Calculated properties

| crystal | symmetry | case | method | volume [Å³/atom] |
|---|---|---|---|---|
| NiCr2O7 | Pa-3 | - | r2SCAN+U | 15.4 |
| triclinic Sc₇Hf₁₂TiMo₄N₂₄H | No. 1 | spin polarization neglected | r²SCAN | 11.0 |
| orthorhombic intermetallic La₂ScPdGa | No. 65 | - | r²SCAN | 26.1 |
| orthorhombic intermetallic Fe₂ReIn | No. 63 | - | r²SCAN | 16.0 |
| trigonal Mg₂ZnO₃ (magnesium zinc oxide) | No. 164 | - | HSE | 9.4 |
| LiHf4Ta14Re16Bi4 | Cm | - | r²SCAN | 18.4 |
| AgCu2Se2 | P-421m | - | r²SCAN | 18.9 |
| Na18MnV5Cl36 | P2 | - | HSE | 26.4 |
| orthorhombic intermetallic Zr₂Cu₂Ga₃ | No. 63 | - | r²SCAN | 16.3 |
| rhombohedral Ca₃Nb₄O₁₄ (calcium niobium oxide) | No. 166 | - | r²SCAN | 13.6 |
| rhombohedral NiMn₂TiO₆ (nickel manganese titanium oxide) | No. 148 | - | r2SCAN+U | 10.2 |
| CaFe4P2 | P42/mnm | - | r²SCAN | 14.1 |